crystal & symmetry & system & functional & remark & solute-vacancy binding energy (positive if they attract) [eV] \\
\hline
Ta2N & P-31m & In migration by the vacancy mechanism, on Ta's site, paired with a vacancy of Ta & RPBE on r2SCAN geometries & not checked against measurements & 0.44 \\
tantalum nitride (TaN) & P-62m & tungsten diffusing by the vacancy mechanism, on Ta's site, paired with a vacancy of Ta & PBEsol on r2SCAN geometries & not checked against measurements; may not be converged with the cell's size & 0.42 \\
zirconium carbide (ZrC) & Fm-3m & rhenium diffusing by the vacancy mechanism, on Zr's site, paired with a vacancy of Zr & RPBE on r2SCAN geometries & not checked against measurements & 1.29 \\
dinickel silicide (Ni2Si) & Pnma & niobium diffusing by the vacancy mechanism, on Ni's site, paired with a vacancy of Ni, axes b < a < c & optB86b-vdW on r2SCAN geometries & not checked against measurements & 0.23 \\
molybdenum monocarbide (MoC) & P-6m2 & zinc diffusing by the vacancy mechanism, on Mo's site, paired with a vacancy of Mo & PBEsol on r2SCAN geometries & not checked against measurements; the host rearranges differently round the pair and the lone vacancy & 0.79 \\
RhAl & Pm-3m & Co migration by the vacancy mechanism, on Rh's site, paired with a vacancy of Rh & optB86b-vdW on r2SCAN geometries & not checked against measurements & 0.06 \\
niobium trialuminide (NbAl3) & I4/mmm & hafnium diffusing by the vacancy mechanism, on Al's site, paired with a vacancy of Al & r2SCAN meta-GGA & not checked against measurements & 0.21 \\
RuTi & Pm-3m & lithium diffusing by the vacancy mechanism, on Ti's site, paired with a vacancy of Ti & RPBE on r2SCAN geometries & not checked against measurements; may not be converged with the cell's size & -0.42 \\